First-principles data

| Formula | Case | Theory | Remark | Result |
|---|---|---|---|---|
| amorphous Ga-Zn oxide (Ga:Zn = 1:5) | Zn atom (neighbours O at 1.91, 1.96, 1.98 and 2.19 Å; nearest metal Zn at 2.87 Å; 4.74 Å from the defect) at an O vacancy holding one H (charge 0; as H on metal; the missing O was bonded to 1 Ga and 3 Zn; nearest metals Zn at 1.6 Å, Ga at 1.9 Å, Zn at 2.3 Å, Zn at 2.3 Å and Ga at 3.2 Å) | HSE06 on r2SCAN geometries | a learned potential made the glass; it may ionize in a larger cell; this form is never the stable one in HSE06 | net s spin on the atom (in its PAW sphere) 0.003 electrons; net p spin on the atom (in its PAW sphere) 0.000 electrons; net d spin on the atom (in its PAW sphere) 0.002 electrons |
| reaction TiCpCl3* → Ti(cyclo[CCHCHCHCH])Cl3* + H* on Si-terminated C54-TiSi2(111) precovered with 8.8 Si per nm² | surface cell area 1.36 nm² | harmonic transition-state theory on RPBE//rev-vdW-DF2 | the barrier may be far too high, as the top wasn't joined to the reactant; no saddle, as the path falls straight to the products; may be too fast, as any rise to the separated fragments isn't counted | log10 of the reaction probability per collision from the gas (300 °C) -19.0 |
| bare Co(0001) surface | Cl atom (bonded to 3 Co of the surface) of the adsorbed product of the step SiCl4 → SiCl3* + Cl*, coverage 1.19 × 10¹⁴ cm⁻² | r2SCAN on r2SCAN+rVV10 geometries | the product may have lower forms | Bader charge of Cl (ground state) -0.54 e; Bader charge of Cl (with the core hole, counting its charge) -0.04 e; adsorbate's gain of Bader electrons with the core hole (which overstates the charge transfer) 0.57 |
| monoclinic zirconia | lanthanum dopant on a zirconium site paired with a germanium dopant on a zirconium site, charge 0, spin 1/2, about C1 symmetry, nucleus: O with 3 Zr at 2.05 to 2.17 Å, 2.7 Å from the atom with the most spin | hybrid DFT (HSE06) | a lower, rearranged state exists | net p spin on the atom (in its PAW sphere) 0.015 electrons |